First-principles data

Calculations on orthorhombic Al<sub>2</sub>AsP (No. 26) with PBE+D3(BJ) (remark: doubtful: it includes the strain energy of another functional's geometry) yield an enthalpy of mixing ΔH<sub>mix</sub> from the P63mc end members AlAs and AlP of 4.487 meV per atom.